Calculated properties

According to PBE0-D3(BJ)/SMD//B3LYP-D4, the aqueous cleavage of the Si-H bond of SiH(NH2)2-H (a cluster model of hydrogen-rich nitride or polysilazane) by F⁻ (3 further explicit waters, etchant at 1 mol/L, associative path) (remark: this method missed its lab check) has a Gibbs free energy of activation ΔG‡ at 25 °C for the greatest climb from the reactants or any previously reached minimum of 79.6 kJ mol⁻¹ and a log₁₀(k_TST/s⁻¹) per bond (25 °C, [etchant] = 1 M) of -1.2.
At the rev-vdW-DF2 level, Rh(EtCp)(cyclo[CH2CH2CHCHCH2CHCHCH]) adsorbed on Rh(100) (remark: this method missed its lab check; a bond is so stretched that an adsorbate may be little more than its pieces) shows an energy of formation from Rh(s), CH4(g) and H2(g) of 11.57 eV.
At the r2SCAN+rVV10 level, the reaction Ge(HCOO)2* + HCOOH(g) → Ge(HCOO)3* + H* (on O) at a top Ge atom (originally bonded to 5 O) on (110) face of rutile GeO2 without adsorbates (1.43 nm² cell) (remark: not checked against measurements; a state may be metastable; sensitive to the slab's thickness) shows a reaction energy for uptake of the ligand of -1.05 eV.
According to r2SCAN+rVV10, a Ge•(Si₂Ge) dangling bond near the relaxed Si0.75Ge0.25(001)/SiO2 boundary (0.9 Å into the Si0.75Ge0.25 from interface 1, total charge 0, reaction: Ge• + HCl → Ge-Cl + H) (remark: one path at one site in one model; the released atom ends up bonded, not free; an end point may not be fully relaxed; the path dips below its end; the products have a lower arrangement; not checked against measurements) has an EFS − E(DB⁰) − E(HCl, gas) of 0.29 eV.
According to DD-PBE0 on HSE06 geometries, substitutional palladium on the aluminum site in w-aluminium nitride (charge -1, spin 1, about Cs symmetry, nucleus: Al with 4 N at 1.81 to 1.90 Å, 3.16 Å from the atom with the most spin, mean of 2 alike) (remark: the isotropic part lacks core polarization) has an isotropic component of the aluminum-27 hyperfine interaction of 2.39 MHz and an axial part b of the aluminum-27 hyperfine interaction (A∥ = A_iso + 2b) of 0.61 MHz.
According to r2SCAN with HSE06 band edges, substitutional scandium on the gallium site in Al7GaN8 (Cm) (an ordered alloy, with the pure elements as reservoirs) (remark: not checked against measurements) has a midgap formation energy of -1.78 eV and a ground-state defect charge for EF − EV = Eg/2 of 0.00 e.
At the transition-state theory with Eckart tunneling on r2SCAN-D4//ωB97X-D3(BJ) level, the gas-phase protolysis Ti(OH)Cl3 + H2O → Ti(OH)2Cl2 + HCl (remark: the same calculation in ωB97M-V missed its lab check on rates) shows a log10 of the high-pressure-limit rate constant (cm³ molecule⁻¹ s⁻¹) at 100 °C of -17.7, a log10 of the high-pressure-limit rate constant (cm³ molecule⁻¹ s⁻¹) at 200 °C of -16.9, a log10 of the high-pressure-limit rate constant (cm³ molecule⁻¹ s⁻¹) at 300 °C of -16.4 and a log10 of the high-pressure-limit rate constant (cm³ molecule⁻¹ s⁻¹) at 400 °C of -15.9.
According to HSE06 ΔSCF on r2SCAN+rVV10 geometries, a surface Cl atom (bonded to Al of the adsorbate; 0.5 Å below the adsorbate-free surface's top heavy atom) beside reacted AlMe3 (split into C2H6AlCl (with Cl from the slab, on Cl) and CH3 (on Si)) on Si0.5Ge0.5(100)-(2×1), with one Cl on each dimer atom (coverage 0.82 per nm²) (remark: its lab check passed, but had no case like this; one random arrangement of the alloy; other products may be lower) has a Cl 2p3/2 binding energy (referenced to the vacuum level of the adsorbate-free surface, calibrated to one measured line) of 203.94 eV.
According to PBEsol on HSE06 geometries, a complex of substitutional nitrogen on the oxygen site and substitutional nitrogen on the oxygen site in polar orthorhombic hafnium(IV) oxide (Pca2_1) (charge +3, spin 1/2, on the O site with 3 Hf at a mean 2.10 Å and the O site with 4 Hf at a mean 2.18 Å, about C1 symmetry, nucleus: N with 1 N at 1.17 Å and 3 Hf at 2.24 to 2.70 Å, part of the defect and with the most spin) (remark: the electron may be partly the host's own) has a ¹⁴N isotropic hyperfine coupling constant of 3.49 MHz, a dipolar hyperfine coupling T of ¹⁴N (A∥ = A_iso + 2T) of 21.8 MHz, a CQ(¹⁴N) of 3.19 MHz and a spin-up minus spin-down electron count in the atom's Voronoi cell of 0.414 electrons.
At the transition-state theory on rev-vdW-DF2//r2SCAN+rVV10 level, the reaction O-H* + AlMe2(OiPr) → O-AlMe(OiPr)* + CH4 (first ligand exchange) on Si(100)-(2×1), with one OH and one H on each dimer, and every OH on the same side of the row (1.18 nm² cell) (remark: r2SCAN+rVV10 missed its lab check on barriers) shows a log10 of the rate constant (s⁻¹) for reaction from the adsorbed state at 100 °C of 3.6, a log10 of the rate constant (s⁻¹) for reaction from the adsorbed state at 200 °C of 5.5, a log10 of the rate constant (s⁻¹) for reaction from the adsorbed state at 300 °C of 6.7 and a log10 of the rate constant (s⁻¹) for reaction from the adsorbed state at 400 °C of 7.6.
At the PBEsol on HSE06 geometries level, substitutional chromium on the tin site in cassiterite (tin(IV) oxide) (charge +1, spin 1/2, about D2h symmetry, nucleus: Sn with 6 O at 2.06 to 2.09 Å, 5.87 Å from the atom with the most spin, mean of 4 alike) (remark: the ground state is unsure) shows a spin-up minus spin-down electron count in the atom's Voronoi cell of 0.001 electrons.
At the PBEsol on r2SCAN geometries level, an extra Ru atom in amorphous SrTiO3 (mean over cells' lowest sites) (remark: not checked against measurements; a learned potential made the glass; this method may prefer other sites) shows a (+4/+3) level relative to the valence band maximum of 0.87 eV, a (+3/+2) level relative to the valence band maximum of 1.37 eV and a (+2/+1) level relative to the valence band maximum of 1.48 eV.
According to PBEsol ΔSCF on r2SCAN geometries, a complex of substitutional lanthanum on the hafnium site and an oxygen vacancy in hafnium zirconate (Pc) (polar orthorhombic phase, Hf and Zr in alternate (001) planes, charge -1, on the O site with 2 Hf at 2.04 to 2.13 Å and 1 Zr at 2.17 Å, atom: Hf with 6 O at 2.03 to 2.24 Å, 2.2 Å from the defect) (remark: such values missed their lab check, which had only other elements; the frozen core may make Hf's shifts 10 to 20% too large) has a Hf 4f binding energy shift with respect to the pristine bulk of -0.68 eV.
According to RPBE//rev-vdW-DF2, Mo((CH3)3CN)2Cl2(ads) → Mo(CH3C(CH2)(CH3)N)((CH3)3CN)Cl2(ads) + H(ads) on the Mo(110) surface precovered with 14.3 Al atoms per nm² (1.75 nm² cell) (remark: an adsorbed state may be short-lived; it may split as it lands) has an activation energy from the adsorbed reactant of 1.13 eV.
According to rev-vdW-DF2 with spin-orbit coupling, a bilayer of ZrSSe (Se-Zr-S from the bottom) on ZrSe2 in AbC BcA stacking (sites lettered from the bottom, anions in capitals, strained to a common lattice) (remark: not checked against measurements; rough, as the gap is nearly or fully closed) has a Γ-point valence band edge referenced to the upper vacuum level of -5.468 eV, a projected weight of the highest-energy valence band state on layer 1 from the bottom of 99 %, a projected weight of the highest-energy valence band state on layer 2 from the bottom of 1 %, an E_CBM at M w.r.t. the vacuum above the top surface of -5.392 eV, a layer 1 character of the conduction-band minimum (bottom layer = 1) of 54 % and a layer 2 character of the conduction-band minimum (bottom layer = 1) of 46 %.
At the r2SCAN on HSE06 geometries level, Os on Al's site in α-Al2O3 (R-3c) (charge +2, spin 3/2, about C3 symmetry, nucleus: O with 4 Al at 1.79 to 1.98 Å, 3.81 Å from the atom with the most spin, mean of 3 alike) (remark: in a test radical the isotropic part was over 25% off the all-electron value) shows a ¹⁷O A_iso of -1.30 MHz and a uniaxial hyperfine constant b of the oxygen-17 nucleus (A∥ = a + 2b) of -0.50 MHz.